According to r2SCAN on HSE06 geometries, oxygen-site tellurium in m-ZrO2 (charge -1, spin 1/2, on the O site with 3 Zr at a mean 2.09 Å, about C1 symmetry, nucleus: Zr with 6 O at 2.11 to 2.26 Å and 1 Te at 2.60 Å, with the most spin) (remark: hardly checked against measurements for such a metal; much of the isotropic part may be the PAW potential's error; the isotropic part is numerically unsure by about 3 MHz; the orbital term is left out, and may be large; the isotropic part lacks core polarization; in a test radical the isotropic part was over 25% off the all-electron value) has an isotropic ⁹¹Zr HFCC of 45.0 MHz.